Computed values

With DFT-LDA, we obtain for the AsO6PbV(11-20) surface (P312, trigonal) (10.0 Å film) (remark: doubtful: it includes the strain energy of another functional's geometry) a surface energy per unit area of 0.71 J m⁻². Calculations on the (010) face of Mg-Ni-In compound MgNiIn (Pnma, orthorhombic) (10.7 Å film) with HSE06 hybrid DFT (remark: doubtful: it includes the strain energy of another functional's geometry) yield a surface energy per unit area of 1.00 J m⁻². With r2SCAN+SOC, we obtain for the (10-10) surface of Mo2C (P-31m) (18.0 Å film) (remark: doubtful: it includes the strain energy of another functional's geometry) a surface energy per unit area of 3.16 J m⁻². Calculations on the (100) face of BaMgBiH (barium magnesium bismuth hydride) (P4/nmm, tetragonal) (9.4 Å film) with PET-OMAD-S (machine-learned potential) yield a surface energy per unit area of 0.58 J m⁻². With HISS, we obtain for the (010) surface of Sr2IrGa2 (C2/m) (8.7 Å film) (remark: doubtful: it includes the strain energy of another functional's geometry) a surface energy per unit area of 0.78 J m⁻². Calculations on the AsCs2F6Rb(110) surface (Fm-3m, cubic) (6.6 Å film) with DFT (PBEsol) yield a surface energy per unit area of 0.16 J m⁻². With r2SCAN meta-GGA, we obtain for the (11-20) face of BaAu3Si (barium gold silicide) (R3m, rhombohedral) (10.1 Å film) (remark: doubtful: the cells may differ in a second way, such as a distortion that only some of them made, so their differences needn't come from the stated change) a surface energy per unit area of 0.82 J m⁻². With OFR2, we obtain for the (11-20) face of SrNi2Ge (strontium nickel germanide) (R-3m, rhombohedral) (4.1 Å film) (remark: doubtful: it includes the strain energy of another functional's geometry) a surface energy per unit area of 1.21 J m⁻². With vdW-DF2, we obtain for the (11-20) face of Ti-Ag-Cu compound Ti2AgCu3 (P3m1, trigonal) (6.7 Å film) (remark: doubtful: it includes the strain energy of another functional's geometry) a surface energy per unit area of 0.94 J m⁻². With HSE06 hybrid DFT, we obtain for the (11-20) face of BaPbF6 (barium lead fluoride) (R-3, rhombohedral) (11.1 Å film) a surface energy per unit area of 0.16 J m⁻². With r2SCAN meta-GGA, we obtain for the (11-20) face of Pd-Au-Bi compound PdAuBi6 (R-3, rhombohedral) (10.5 Å film) a surface energy per unit area of 0.45 J m⁻². Calculations on the (10-10) face of LiLaAg2P2 (lithium lanthanum silver phosphide) (P-3m1, trigonal) (7.4 Å film) with DFT (PBEsol) yield a surface energy per unit area of 1.29 J m⁻².